Calculated properties

When Hf substituting for Zr (14-fold site) in Zr9Mo4O3 in P63/mmc (1 in 18) is calculated with BEEF-vdW, the density of electronic states g(E) within roughly 0.4 eV on either side of the Fermi level is 0.711 states/eV per atom.
We ran DFT (LDA) on Pb substituting for Sb in USbBi in P4/nmm (1 in 8) and found that its density of electronic states g(E) within roughly 0.4 eV on either side of the Fermi level is 2.332 states/eV per atom, its spin polarisation in the vicinity of the Fermi level is 1.61 %, its total magnetization of the cell is 0.486 μ_B and its maximum site-projected spin moment is 1.881 μ_B.
When Os_Fe in Al₅FeSc in #123 (1 in 4) is calculated with DFT-r2SCAN, the density of electronic states g(E) within roughly 0.4 eV on either side of the Fermi level is 0.387 states/eV per atom.
When a neutral Ni vacancy (next to 4 Al, 3 Ni and 4 Ta) in Ta2NbNi3Al6 in Cm (36-atom cell) is calculated with mBEEF, the density of electronic states g(E) within roughly 0.4 eV on either side of the Fermi level is 0.635 states/eV per atom.
When InZr₂N in #194 is calculated with DFT-r2SCAN, the density of electronic states g(E) within roughly 0.4 eV on either side of the Fermi level is 0.388 states/eV per atom.
When Cu_Pt⁰ in Cu₅NiPt₂ in #55 (32-atom cell) is calculated with r2SCAN+rVV10, the density of electronic states g(E) within roughly 0.4 eV on either side of the Fermi level is 0.650 states/eV per atom.
When Cd_Zn (next to 1 Ni and 2 Zn) in Zn₃NiLa₂ in #25 (1 in 12) is calculated with AM05, the density of electronic states g(E) within roughly 0.4 eV on either side of the Fermi level is 0.853 states/eV per atom.
When Pd_Pt⁰ (site 1 of 2) in In₄Pd₅Pt₄ in #2 (26-atom cell) is calculated with DFT-r2SCAN, the density of electronic states g(E) within roughly 0.4 eV on either side of the Fermi level is 0.396 states/eV per atom.
When Pb_Bi in Bi₃In₃Se₈ in #166 (1 in 6) is calculated with DFT (LDA), the density of electronic states g(E) within roughly 0.4 eV on either side of the Fermi level is 0.204 states/eV per atom.
We ran DFT-PBEsol on B substituting for C (site 2 of 5) in TiSi3TaC5 in P3m1 (1 in 20) and found that its density of electronic states g(E) within roughly 0.4 eV on either side of the Fermi level is 0.214 states/eV per atom.
When Bᵢ⁰ in Co₆Fe₅Mn in #71 (24-atom cell) is calculated with HSEsol, the density of electronic states g(E) within roughly 0.4 eV on either side of the Fermi level is 0.151 states/eV per atom, the spin polarisation in the vicinity of the Fermi level is 49.41 %, the total magnetization of the cell is 58.83 μ_B and the maximum site-projected spin moment is 3.448 μ_B.
When V_Ni⁰ in Cu₇Ni₂ in #162 (27-atom cell) is calculated with HISS, the density of electronic states g(E) within roughly 0.4 eV on either side of the Fermi level is 0.266 states/eV per atom.
We ran vdW-DF-cx on a neutral Si-on-Cu antisite in BaCu2Si in R-3m (32-atom cell) and found that its density of electronic states g(E) within roughly 0.4 eV on either side of the Fermi level is 0.412 states/eV per atom.
We ran DFT-r2SCAN on V_Ge⁰ (6-fold site) in NiSrGe₃ in #107 (25-atom cell) and found that its density of electronic states g(E) within roughly 0.4 eV on either side of the Fermi level is 0.373 states/eV per atom.
We ran DFT-HSE06 on Co_Ni in Heusler Ni₂LiGe (1 in 16) and found that its density of electronic states g(E) within roughly 0.4 eV on either side of the Fermi level is 0.450 states/eV per atom.
When Al₄Ga₃ZnCa₂ in #115 is calculated with DFT (LDA) (remark: doubtful), the density of electronic states g(E) within roughly 0.4 eV on either side of the Fermi level is 0.243 states/eV per atom.